Sr2SnZrO6 (I4/m) by GGA-PBEsol → CBM effective mass 0.51 mₑ
cubic lanthanum aluminum oxide (Pm-3m), +2.4% biaxial (001) strain at constant perpendicular cell length by PW91 → CBM effective mass 0.58 mₑ
zinc-blende titanium(IV) carbide (F-43m) by GGA-PBEsol → CBM effective mass 0.51 mₑ
stishovite (SiO2) (P42/mnm) by DFT-LDA → CBM effective mass 0.46 mₑ [experimental value: SiO2 (amorphous): electron mass 0.5 m_e (film, tunnelling effective mass, thermally grown thin oxide, Fowler-Nordheim tunnelling)]
Ca2In2O5 (Ima2) by r²SCAN → CBM effective mass 0.35 mₑ
Al2O3 (R-3) by mBJ → CBM effective mass 0.43 mₑ
Ca6PAsCl6 (P4/mmm) by GGA-PBE → CBM effective mass 0.46 mₑ
ZnCd3Te4 (P-43m) by mBJ → CBM effective mass 0.14 mₑ